Simulation summary

Crystal, Symmetry, Case, Functional, Remark, net spin moment [Bohr magnetons per atom]
trigonal PtNi2, "P-3m1, trigonal", -, BEEF-vdW, -, 0.5
cubic PuB12 (plutonium dodecaboride), "Fm-3m, cubic", +3% axial strain in the [001] direction, PBEsol+SOC, -, 0.3
Er2CF2, P-3m1, -, PBEsol, -, 1.2
hexagonal NiCN2 (nickel carbodiimide), "P6_3/mmc, hexagonal", using the PbCN2 cell parameters, mBEEF, -, 0.5
monoclinic KOsOCl4, "C2/m, monoclinic", +1.6% axial strain in the [010] direction, MVS, "doubtful: the k-mesh, or the interpolation on it, may be too coarse", 0.1
rhombohedral NaHoO2, "R-3m, rhombohedral", -, HSEsol, -, 1.0
tetragonal CaCrCoC2, "I-4m2, tetragonal", magnetic configuration: parallel, r2SCAN, doubtful, 0.3
FeCo2Zn3, Cmmm, -, PBEsol, -, 0.8
monoclinic CrTa4NbSi6, "P2/m, monoclinic", -, r2SCAN+rVV10, -, 0.2
MnFeNi4Ga2, P4/mmm, +3% uniaxial strain along [001], AM05, -, 0.9
monoclinic NaMnO2 (sodium manganese dioxide), "P2/c, monoclinic", -1.5% axial strain in the [001] direction, HSE06, -, 0.0
cubic Ba2MnNbO6, "Fm-3m, cubic", "AFM, alternating (111) planes", r2SCAN+rVV10, -, 0.0
tetragonal Ba2FeTaO6 (barium iron tantalate), "P4/mmm, tetragonal", +0.8% (001) biaxial strain, BLYP, not the ground state, 0.4
orthorhombic CrAg5, "Cmmm, orthorhombic", -, r2SCAN, -, 0.7
LiFeBr2I2, C2, -, HSE06, -, 0.0
L10 MnRh, P4/mmm, on the lattice of VRh, WC, -, 1.0